Calculated properties

- amorphous HfO2 with 6.7 OH per nm², surface Hf atom (bonded to 6 O, and to N of the adsorbate; 1.4 Å below the adsorbate-free surface's top heavy atom) beside intact adsorbed Sn(NMe2)4, coverage 0.84 per nm²: PBEsol ΔSCF on r2SCAN+rVV10 geometries (remark: its lab check passed, but had no case like this; one small patch, and a learned potential made the glass; at best metastable, as a reacted form is lower; a bond of the surface opens; less sure for a transition metal in a compound) ΔBE(Hf 4f7/2) vs. the substrate peak 0.48 eV